tetragonal Ag2Si2Y(001) (space group I4/mmm), outermost layer half a layer of Ag, subsurface Si
functional: r²SCAN
work function: 3.58 eV

orthorhombic MoPt2(110) (space group Immm), outermost layer MoPt2, subsurface MoPt2
functional: r²SCAN
work function: 5.24 eV

Ca4Ir8As7 (space group P21/m), (100) surface, ending in half a plane of Ca over As
functional: r²SCAN
work function: 3.73 eV

orthorhombic B2Ir3(011) (space group Imma), outermost layer half a layer of Ir, subsurface IrB
functional: r²SCAN
work function: 4.95 eV